Calculated properties

Q: What does HSE06 hybrid DFT give for K2UO4 in I4/mmm?
A: The calculated band gap is 3.92 eV.

Q: What does r2SCAN meta-GGA give for Bi24Sb2O41 in P222?
A: The modulus of rigidity is 29 GPa and the E-modulus is 75 GPa.

Q: What does r2SCAN meta-GGA give for BaGdCuO2(BO3) in P4bm (remark: the magnetic order is undecided)?
A: The largest local moment is 6.90 Bohr magnetons, the spontaneous magnetization is 0.00 T and the energy by which FM order is favored over the best competing order is -40 meV per magnetic atom.

Task: estimate the r2SCAN meta-GGA result for the (1 1 -1) facet of monoclinic Ag2CO3.
Answer: γ_surf 0.33 J/m2